Computed values

According to r2SCAN with HSE06 band edges, a N substitutional on Te in osmium ditelluride (OsTe₂) [Pnnm] (optimal growth conditions for forming the defect) (remark: further charges may be stable) has a charge-state +1 formation energy (EF at the VB maximum) of 4.28 eV, a charge-state 0 formation energy (EF at the VB maximum) of 5.29 eV and a charge-state -1 formation energy (EF at the VB maximum) of 6.44 eV.
At the HSE06 level, Cu on Sc's site in CuScSb2S5 [Cmc21] (remark: further charges may be stable) shows a (2-/-) CTL above the VBM of 0.59 eV, a (2-/-) CTL below the CBM of 0.98 eV, a (4-/2-) CTL above the VBM of 1.54 eV and a (4-/2-) CTL below the CBM of 0.03 eV.
At the r2SCAN level, a V₂MnRu(100) slab [P4/mmm] (top layer 2 V, then MnRu and, on the other side, top layer MnRu, then 2 V) shows a mean surface energy γ of 2.53 J/m^2 and a mean surface stress (fxx + fyy)/2 (tension positive) of 2.0 N/m.
According to r2SCAN, the (110) facet of strontium metatantalate (SrTa₂O₆) [C2/m] (top layer O, then O and Ta, from the bulk band edges) has a valence band maximum below the vacuum level of 7.2 eV.
At the r2SCAN with HSE06 band edges level, a N substitutional on O in Li₆Ho(BO₃)₃ [P2₁/c] (4e site (0.35, 0.69, 0.16)) shows a free-to-bound emission linewidth at 300 K (electron capture in charge state 0) of 0.86 eV.
At the DD-RSH-CAM level, Si on B's site in CaAlO(BO3) [Ccc2] (remark: further charges may be stable) shows a (-/+) CTL above the VBM of 7.08 eV and a (-/+) CTL below the CBM of 2.16 eV.
According to r2SCAN, a Ca₃TaO₆(101̄1) slab [R3̄] (top layer CaO₂, then Ta) has an E_vac − EF of 5.0 eV.
According to HSE06, interstitial H next to interstitial H in alpha-Al2O3 [R-3c] has a complex binding energy (Fermi level in the middle of the gap, isolated defects minus complex) of 0.32 eV, a complex binding energy (Fermi level at the conduction band minimum, isolated defects minus complex) of -0.25 eV and a complex binding energy (neutral pair from neutral constituents, isolated defects minus complex) of 4.20 eV.